Simulation summary

We ran ωB97M-V/SMD//B3LYP-D4 on the third intermediate in the aqueous cleavage of the In-O bond of In(OH)2(H2O)-OSi(OH)3 (a cluster model of a silicate of In) by HF2⁻ (3 further explicit waters, etchant at 1 mol/L, a path on which the metal first binds the new group; at this point: with the bond whole and a new group other than water on the metal) and found that its In-O Wiberg bond order (bond to the leaving group) is 0.24, its q_IAO(central In) is 1.58 e and its IAO charge on the leaving O is -0.89 e.